formula & space group & case & functional & remark & cell volume per atom [Å³/atom] \\
\hline
Ti$_{4}$Fe$_{2}$IrRh & P4/mmm & superlattice with a 1 + 1 repeat & MACE-MPA-0 (machine-learned potential) & - & 14.2 \\
CrMoGe$_{2}$O$_{4}$ & R$\bar{3}$m & superlattice with a 1 + 1 repeat & PET-OMat-S (machine-learned potential) & doubtful: it relaxed to a cell whose proportions differ from the given one's by over 8% & 13.6 \\
CuIrAl$_{4}$ & Pmmn & superlattice with a 2 + 2 repeat & HSE06 & - & 16.5 \\
LaCuAuGaGe & P$\bar{4}$m2 & superlattice with a 2 + 2 repeat & HSE06 & - & 19.7 \\